Q: What does binary-encounter-Bethe (BEB) theory on G0W0 levels//ωB97X-D3(BJ) give for gaseous Ti(O)H2 (name: dihydridooxotitanium) (remark: not checked against measurements)?
A: The σ_ion (total, electron impact, 12 eV) is 0.223 Å², the σ_ion (total, electron impact, 15 eV) is 1.25 Å², the σ_ion (total, electron impact, 20 eV) is 2.83 Å², the σ_ion (total, electron impact, 30 eV) is 4.69 Å², the σ_ion (total, electron impact, 50 eV) is 6.09 Å² and the σ_ion (total, electron impact, 70 eV) is 6.45 Å².

Task: estimate the binary-encounter-Bethe (BEB) theory on G0W0 levels//ωB97X-D3(BJ) result for gaseous WOCl4 (name: tetrachlorooxotungsten) (remark: not checked against measurements).
Answer: σ_ion (total, electron impact, 12 eV) 0.107 Å², σ_ion (total, electron impact, 15 eV) 2.12 Å², σ_ion (total, electron impact, 20 eV) 6.79 Å², σ_ion (total, electron impact, 30 eV) 13.0 Å², σ_ion (total, electron impact, 50 eV) 18.0 Å² and σ_ion (total, electron impact, 70 eV) 19.0 Å²

Task: estimate the binary-encounter-Bethe (BEB) theory on G0W0 levels//ωB97X-D3(BJ) result for gaseous RuFCl3 (name: trichlorofluororuthenium) (remark: not checked against measurements; a ground state's spin is unsure).
Answer: σ_ion (total, electron impact, 12 eV) 0.307 Å², σ_ion (total, electron impact, 15 eV) 1.89 Å², σ_ion (total, electron impact, 20 eV) 5.60 Å², σ_ion (total, electron impact, 30 eV) 10.7 Å², σ_ion (total, electron impact, 50 eV) 15.0 Å² and σ_ion (total, electron impact, 70 eV) 16.0 Å²

Task: estimate the binary-encounter-Bethe (BEB) theory on G0W0 levels//ωB97X-D3(BJ) result for gaseous InH2Cl (name: chlorodihydridoindium) (remark: not checked against measurements).
Answer: σ_ion (total, electron impact, 12 eV) 0.243 Å², σ_ion (total, electron impact, 15 eV) 1.60 Å², σ_ion (total, electron impact, 20 eV) 3.72 Å², σ_ion (total, electron impact, 30 eV) 6.29 Å², σ_ion (total, electron impact, 50 eV) 8.34 Å² and σ_ion (total, electron impact, 70 eV) 8.69 Å²

Task: estimate the binary-encounter-Bethe (BEB) theory on G0W0 levels//ωB97X-D3(BJ) result for gaseous PtOCl (name: chlorooxoplatinum) (remark: not checked against measurements; a ground state's spin is unsure; spin-contaminated).
Answer: σ_ion (total, electron impact, 12 eV) 0.229 Å², σ_ion (total, electron impact, 15 eV) 1.40 Å², σ_ion (total, electron impact, 20 eV) 3.78 Å², σ_ion (total, electron impact, 30 eV) 7.02 Å², σ_ion (total, electron impact, 50 eV) 9.78 Å² and σ_ion (total, electron impact, 70 eV) 10.5 Å²

Task: estimate the binary-encounter-Bethe (BEB) theory on Hartree-Fock orbitals with an ωB97M-V threshold result for gaseous CoO(OH)2 (name: dihydroxooxocobalt) (remark: not checked against measurements; its ionization threshold is unsure; Hartree-Fock's electronic state differs from DFT's, so it's rougher).
Answer: σ_ion (total, electron impact, 12 eV) 0.0241 Å²

Task: estimate the binary-encounter-Bethe (BEB) theory on G0W0 levels//ωB97X-D3(BJ) result for gaseous NO2 (name: nitrogen dioxide) (remark: not checked against measurements).
Answer: σ_ion (total, electron impact, 12 eV) 0.0167 Å², σ_ion (total, electron impact, 15 eV) 0.207 Å², σ_ion (total, electron impact, 20 eV) 0.766 Å², σ_ion (total, electron impact, 30 eV) 2.11 Å², σ_ion (total, electron impact, 50 eV) 3.56 Å² and σ_ion (total, electron impact, 70 eV) 4.13 Å²